According to DFT-r2SCAN, an O atom (bonded to 2 In and 2 Zn; 2.68 Å from the defect) at interstitial H (charge -1; as H on metal; nearest metals Zn at 1.7 Å, In at 1.8 Å, Zn at 2.8 Å, In at 2.8 Å and Ga at 2.9 Å) in InGaZnO4 (amorphous) (remark: such values missed their lab check; a learned potential made the glass; usually not the lowest form at this charge) has a quadrupole coupling C_Q of ¹⁷O of 3.45 MHz and a field-gradient asymmetry η of 0.07.

According to r²SCAN on HSE06 geometries, a vacancy of Si next to interstitial F in 4H-SiC [P63mc] (4H polytype, charge -2, spin 1/2, on the quasi-cubic site of Si, about Cs symmetry, nucleus: C with 3 Si at 1.82 to 1.83 Å, with the most spin) (remark: in a test radical the isotropic part was over 25% off the all-electron value) has an isotropic ¹³C hyperfine coupling a of 137 MHz and an axial ¹³C hyperfine coupling b (A∥ = a + 2b) of 60.5 MHz.

At the r²SCAN+rVV10 level, the reaction Et2S → C4H9S* + H* (by C-H scission; Et2S = diethyl sulfide) on clean (0001) surface of ruthenium (1.01 nm² cell) shows a C-H distance at the transition state (a bond that the reaction breaks) of 1.45 Å, a lower bound on the transition state's imaginary frequency of 884 cm-1 and a zero-point correction to the transition-state energy (relative to the separated reactants) of -0.16 eV.

At the r²SCAN+rVV10 level, one N2 molecule on free-standing monolayer h-BN with a ten-atom hole (two fused rings) whose 8 rim atoms each carry one H (the relaxed defect's two sides differ, and one is called the upper, in its physisorption well on the upper side) shows a N-N bond length in the molecule of 1.099 Å, a largest displacement of an atom of the sheet of 0.24 Å and a net spin moment of 0.00 μB.

According to LC-ωPBE-D3(BJ)/SMD//B3LYP-D4, the cleavage of the Ga–O bond by aqueous OH⁻ in the Ga(OH)2(H2O)-OGa(OH)2(H2O) cluster model of Ga2O3 (3 further explicit waters, etchant at 1 mol/L, hydrolysis) (remark: this method missed its lab check; the metal has fewer neighbors than in many solids, so may react far more easily than its film; the metal may hold too few waters; ωB97M-V's barriers on metals are below measured ones; forms with a further bridge, which can be much lower, were left out) has a Gibbs energy barrier at 25 °C (largest rise from the reactants or any minimum reached first) of 29.6 kJ/mol and a log10 of the Eyring rate per bond in s⁻¹ (25 °C, 1 mol/L of etchant) of 7.6.

At the PBE0-D3(BJ)//ωB97X-D3(BJ) level, the gas-phase reaction RuO4 + Si(OH)2(OSiH3)2 → RuO3(OSi(OH)(OSiH3)2)(OH) (second reactant: a molecular model of a geminal silanol; surface modeled: silica) (remark: not checked against measurements; a species has a lower, rearranged form) shows a reaction enthalpy at 298 K of 98.6 kJ/mol.

According to r²SCAN + a Boltzmann size-effect model, YAu2Si2 [I4/mmm] ((100) top surface, current along [010], single crystal with fully diffuse surfaces) (remark: not checked against measurements; its bulk resistivity comes from a calculation that missed its lab check) has a square-wire resistivity at 295 K (5 nm wide) of 53.1 μΩ cm, a square-wire resistivity at 295 K (10 nm wide) of 35.3 μΩ cm and a square-wire resistivity at 295 K (20 nm wide) of 26.5 μΩ cm.

According to ωB97M-V//ωB97X-D3(BJ), the gas-phase dissociation RhMe(CO)4 → Rh(CO)4 + CH3 (remark: not checked against measurements) has a bond dissociation energy at 0 K of 2.04 eV.

At the PBE0-D3(BJ)/SMD//B3LYP-D4 level, the conversion of In(OH)2(OIn(OH)2(H2O))(H2O) into InBr(OH)2(H2O) and In(OH)3(H2O) by reaction with HBr in water (undissociated molecules at 1 mol/L in pure water, no explicit solvent) (remark: checked against only a few measurements) shows a Gibbs energy of reaction at 25 °C of -73.7 kJ/mol.

At the DFT-PBEsol level, Cu_4/SiO2(101) (α-cristobalite, 2.4 OSiMe3 nm⁻², 2.4 OH nm⁻²) (lowest form found, unreacted with the surface) (remark: the same calculation in r2SCAN+rVV10 missed its lab check; may include a change of the surface itself; an atom lies within the surface) shows an energy per atom relative to the bulk metal of 1.88 eV, a binding energy per atom against free atoms (positive if bound) of 2.19 eV and an energy to split into adsorbed clusters of 2 and 2 atoms of 0.86 eV.

According to B2GP-PLYP-D3(BJ)//ωB97X-D3(BJ), the gas-phase EI fragmentation pathway Zn(OAc)2 + e⁻ → [Zn(OAc)]⁺ + OAc + 2e⁻ (remark: not checked against measurements) has a thermochemical threshold energy at 0 K of 12.38 eV.

At the LAK on r²SCAN geometries level, an O atom (bonded to 3 In and 1 Zn; 2.53 Å from the defect) at an O vacancy (charge 0; the missing O was bonded to 1 In, 1 Ga and 1 Zn; nearest metals Zn at 1.5 Å, Ga at 1.7 Å, In at 2.7 Å, Zn at 3.2 Å and Zn at 3.4 Å) in amorphous InGaZnO_x (In/Ga/Zn molar ratio 5/1/6) (remark: such values missed their lab check; a learned potential made the glass; it may ionize in a larger cell) shows a quadrupole coupling C_Q of ¹⁷O of 1.47 MHz.

According to ωB97M-V//r²SCAN+rVV10, the reaction HfCl3* → HfCl2* + Cl* (further dissociation; following HfCl4 → HfCl3* + Cl*; the grafted Hf is bonded to two O of the surface) on monoclinic-phase ZrO2(-111) with no adsorbates (1.33 nm² cell) (remark: not checked against measurements) has an activation barrier of 0.76 eV and a reverse barrier of 0.16 eV.

At the ωB97X-D3(BJ) level, gaseous ReO(OH)⁺ (quartet, cation of: hydroxooxorhenium) shows a Hirshfeld charge on the Re atom of 1.08 e, a Hirshfeld charge on the lone O on the central Re of -0.14 e, a Hirshfeld charge on the hydroxo ligand of 0.06 e, a Hirshfeld spin population on the Re atom of 2.87, a Hirshfeld spin population on the lone O on the central Re of 0.04 and a Hirshfeld spin population on the hydroxo ligand of 0.09.

At the PBEsol ΔSCF on r²SCAN+rVV10 geometries level, an O atom (in CO; bonded to C) of reacted COS (split into CO (on Ir) and S (on Ir)) on pristine iridium (111) substrate (coverage 0.98 per nm²) (remark: not checked against measurements; other products may be lower) shows a core-level O 1s binding-energy shift (relative to O bonded to C in gaseous COS, after adding the adsorbate-free surface's work function) of -2.61 eV.

According to rev-vdW-DF2//r²SCAN+rVV10, the etch reaction LaF3(s) + en(g) → LaF3(en)(g) (en = ethylenediamine) of periodic bulk crystal of LaF3 [P-3c1] (remark: only r2SCAN+rVV10 has a lab check's verdict) has an overall reaction energy per atom removed of 2.45 eV.

At the rev-vdW-DF2 level, the reaction CH2C(C)O* → CH2CO* + C* on Pt(111) (remark: this method missed its lab check) shows an activation barrier from the adsorbed reactant of 0.68 eV.

According to DD-r²SCAN, a hydrogen–hydrogen defect pair (H_i–H_i) in wurtzite gallium nitride [P63mc] (in its lowest form at each charge) (remark: the pair may not be bound; not checked against measurements) has a transition level above valence band (+2/0) of 1.99 eV, a pressure coefficient of the transition level's height above the valence band (+2/0) of -22 meV/GPa and a pressure coefficient of the transition level's depth below the conduction band (+2/0) of 60 meV/GPa.

According to DFT-r2SCAN, 1/2[1-10](111) slip in tetragonal titanium aluminide (TiAl) [P4/mmm] (under 2% tensile biaxial strain in the plane) has a slip vector length of 2.868 Å.

At the r²SCAN+rVV10 level, the reaction Si-O + HF → Si-F + H-O of one molecule with one Si-O bond in OSG (SiCOH) with one methyl group per three Si atoms (modeled as Si30C10O55H30) (at one 1.62 Å bond picked as typical, with the attacked Si bonded to 4 O, and the leaving O to 2 Si at an angle of 132° to the bond, before the molecule comes) (remark: the glass is a bond-switching model) shows a Bader charge of the attacked Si of 3.27 e and a Bader charge of the leaving O of -1.63 e.

According to scalar-relativistic PBE0, an isolated pair of neutral Ar and Sn atoms (lowest electronic state found, head-on collision, by centre-of-mass energy) (remark: not checked against measurements) has a distance of closest approach (at 1 eV) of 2.323 Å, a distance of closest approach (at 3 eV) of 2.044 Å, a distance of closest approach (at 10 eV) of 1.726 Å, a distance of closest approach (at 30 eV) of 1.434 Å, a distance of closest approach (at 100 eV) of 1.109 Å and a distance of closest approach (at 300 eV) of 0.833 Å.

According to r²SCAN+rVV10, F adsorbed on clean W(110), coverage 7.1 nm⁻² (0.85 nm² cell) (remark: this method missed its lab check on level shifts) has a work function of 5.23 eV and a change in work function from the unmodified surface of 0.30 eV.

At the DFT-r2SCAN level, MgO [Fm-3m] (in shear on (110) along [001], other stresses relaxed) shows a strain normal to the plane (at 21% shear strain) of -1.4 %, a strain normal to the plane (at 24.5% shear strain) of -1.9 % and a strain normal to the plane (at 28% shear strain) of -2.5 %.

At the PBEsol on r²SCAN+rVV10 geometries level, an orthorhombic (Pca2_1) Hf0.5Zr0.5O2(001) ferroelectric capacitor with Cu(111) electrodes at zero bias (8 cation planes thick, ordered alloy, fcc Cu strained to fit the film, abrupt single-domain model, polarization counted from cubic fluorite) (remark: the same calculation in HSE06 missed its lab check) shows an electron barrier (interface that the polarization points away from) of 1.75 eV, an electron barrier (interface that the polarization points toward) of 2.17 eV, a hole barrier (interface that the polarization points away from) of 2.30 eV and a hole barrier (interface that the polarization points toward) of 1.88 eV.

At the ωB97M-V//r²SCAN+rVV10 level, (cyclopentadienyl)tris(dimethylamido)hafnium adsorbed on a full inhibitor layer of benzenethiol (bound by PhSH + OH* → C6H5S* + H2O; 4.2 per nm²), less one molecule per cell, on a-HfO2 with a surface OH coverage of 6.7 per nm² (1.19 nm² cell) (remark: not checked against measurements; one patch of a glass that a learned potential made) shows a molecular adsorption energy (negative if bound) of -1.09 eV.

According to DD-PBE0 on HSE06 geometries, a silicon–germanium defect pair (Si_i–Ge_Si) in diamond cubic silicon (charge +1, spin 1/2, about Cs symmetry, nucleus: Si with 5 Si at 2.35 to 2.47 Å, 2.41 Å from the atom with the most spin, mean of 2 alike) (remark: this charge is never the stable one) has a net spin on the atom (in its Voronoi cell) of 0.041 electrons.

According to HSE06 (partly with r²SCAN force constants) + T-matrix and Boltzmann transport, boron replacing beryllium (B_Be) in alpha-beryllium oxide (charge -1, B relaxed off the site, no free-carrier scattering, 1e20 defects/cm³) (remark: the same calculation in r2SCAN missed its lab check on dopants that give free carriers; the defect's scattering is probably a little low) has a mean phonon-defect scattering rate from the force-constant change alone (3 THz) of 5.2 ns⁻¹, a mean phonon-defect scattering rate from the force-constant change alone (4 THz) of 29 ns⁻¹, a mean phonon-defect scattering rate from the force-constant change alone (6 THz) of 170 ns⁻¹, a mean phonon-defect scattering rate from the force-constant change alone (8 THz) of 130 ns⁻¹, a mean phonon-defect scattering rate from the force-constant change alone (12 THz) of 150 ns⁻¹ and a mean phonon-defect scattering rate from the force-constant change alone (16 THz) of 170 ns⁻¹.

According to PW6B95-D3(BJ)//ωB97X-D3(BJ), the exit-channel complex of the gas-phase SiHCl3 + AlI3 → SiCl3I + AlHI2 ligand exchange (singlet) (remark: not checked against measurements) has an enthalpy at 298 K relative to the separated reactants of 75.8 kJ/mol.

At the DFT-HSE06 level, Se vacancy in freestanding monolayer InSe (remark: such sites, shapes and spins missed their lab check) shows a net spin moment (charge +2) of 0.0 μB, a net spin moment (charge +1) of 1 μB, a net spin moment (charge 0) of 0.0 μB, a net spin moment (charge -1) of 1 μB and a net spin moment (charge -2) of 0.0 μB.

According to r²SCAN+rVV10//rev-vdW-DF2, Al(C2H5)I2* → Al(C2H5)I* + I* on Al/Sc-terminated Al3Sc(111) (remark: the same calculation in rev-vdW-DF2 missed its lab check) has an activation barrier from the adsorbed reactant of 0.16 eV and an energy of the transition state relative to the gas-phase reactant of -2.25 eV.

According to ωB97M-V//ωB97X-D3(BJ), gaseous GaH2(OMe) (name: dihydrido(methoxo)gallium) (remark: not checked against measurements) has a vertical ionization energy of 10.20 eV, an adiabatic ionization energy of 9.35 eV, an adiabatic electron affinity of 0.22 eV and an anion vertical detachment energy of 1.08 eV.

According to LAK on r²SCAN geometries, an O atom (bonded to 1 In, 1 Ga and 1 Zn at 1.86 to 2.14 Å) in amorphous InGaZnO_x (In/Ga/Zn molar ratio 2/1/1) (defect-free, quenched sample 2) (remark: such values missed their lab check; a learned potential made the glass) has a quadrupole coupling C_Q of ¹⁷O of 3.91 MHz.